Computed values

intermetallic Y<sub>2</sub>Co<sub>2</sub>Al [C2/c] / r²SCAN / DOS at E<sub>F</sub> 0.71 per eV per atom
ZnTa<sub>4</sub>Te<sub>4</sub>Se<sub>4</sub> [F-43m] / r2SCAN + spin-orbit coupling / spin-splitting energy ΔE (VB) 5 meV / spin-splitting energy ΔE (CB) 27 meV / CB spin-splitting coefficient α 0.28 eV Å
indium aluminum arsenide In<sub>2</sub>AlAs<sub>3</sub> [I-4m2] / GW (G0W0 from r2SCAN) / calculated E<sub>gap</sub> 1.22 eV
Ge<sub>3</sub>Ir<sub>2</sub>Te<sub>3</sub> [R-3] / r²SCAN / effective mass of electrons in the (001) plane 0.34 m_e / electron effective mass along [001] 0.29 m_e